| Formula | Case | Theory | Remark | Result |
|---|---|---|---|---|
| PtSi(101) (Pnma)/CsICl2(11-20) (R-3m) | - | r2SCAN+rVV10 | - | minimum distance across the interface d_min 2.21 angstrom; interface dipole 0.81 eV |
| BaSi contact on AlN(0001) | - | r2SCAN meta-GGA | - | areal energy density of the interface 1.74 J/m² |
| Fm-3m NbN(100) on Fm-3m PbSe(100) | - | r2SCAN+rVV10 | this method failed a lab check: work of separation | ideal work of separation 0.99 J/m² |
| Al2O3(100) (C2/m) on top of SnF4(001) (I4/mmm) | - | r2SCAN+rVV10 with HSE06 band edges | - | valence-band offset (film minus the substrate) 4.61 eV; conduction-band offset (film minus the substrate) 5.71 eV |
| NiSi contact on Si(110) | - | r2SCAN meta-GGA | - | areal energy density of the interface 1.32 J/m² |
| In0.75Al0.25As/InAs on GaAs0.375Sb0.625(110) | - | HSE06 with spin–orbit coupling | - | conduction-band offset (second layer minus the first layer) -0.292 eV; valence-band offset (first layer minus the second layer) -0.212 eV; theoretical band gap E_g of the first layer 0.877 eV; theoretical band gap E_g of the second layer 0.373 eV |
| MgF2(100) (P4_2/mnm) on top of SiO2(01-11) (P3_221) | - | r2SCAN+rVV10 with HSE06 band edges | - | valence-band offset (film minus the substrate) -1.93 eV; conduction-band offset (film minus the substrate) -0.16 eV |
| BeO(10-10) (P6_3mc) on top of RuP2(101) (Pnnm) | - | r2SCAN+rVV10 with HSE06 band edges | - | valence-band offset (film minus the substrate) -3.35 eV; conduction-band offset (film minus the substrate) 5.20 eV |
| crystalline Ti3Mg in contact with a-Al2O3 | - | r2SCAN meta-GGA | a learned potential made the glass; this method failed its lab check | eWF 3.524 eV |
| ZrZn contact on β-Ga2O3(001) | - | r2SCAN meta-GGA | - | areal energy density of the interface -2.29 J/m² |
| Au3In contact on In2AsP(001) | - | r2SCAN meta-GGA | - | areal energy density of the interface 0.38 J/m² |
| Si(111)/TiN(111) heterointerface with As atoms occupying Si sites | 0.65×10¹⁴ per cm² | r2SCAN meta-GGA | an idealized interface; this method failed its lab check | electron barrier change due to interface doping, Φ_Bn(doped) − Φ_Bn(clean) -0.01 eV |
| Ti3Ga contact on Si(100) | - | r2SCAN with HSE06 band edges | this method failed its lab check | φ_Bn 0.37 eV; φ_Bp 0.75 eV |
| BaTe3(001) (P-42_1m) on top of FeP2(101) (Pnnm) | - | r2SCAN+rVV10 with HSE06 band edges | - | valence-band offset (film minus the substrate) -0.17 eV; conduction-band offset (film minus the substrate) -0.40 eV |
| Fe(110)/Si3N4(0001) (β-silicon nitride type) interface | - | r2SCAN+rVV10 | - | interfacial spacing d 1.33 angstrom |
| a-P0.8Hf0.2O2.4/GaN | - | dielectric-dependent PBE0 | a learned potential made the glass | theoretical insulator band gap 9.092 eV |